| Crystal | Symmetry | System | Functional | Result |
|---|---|---|---|---|
| CdTiN2 | I-42d | on the lattice of ZnTiN2 | DD-RSH-CAM | calculated energy band gap 2.87 eV |
| CdLi2SiTe4 | I-42m | - | PET-OMat-S (machine-learned potential) | c44 13.43 GPa; ν_VRH 0.289; polycrystalline longitudinal sound velocity 3.139 km s⁻¹; vt (polycrystal) 1.710 km s⁻¹; ΘD (elastic) 180.5 K |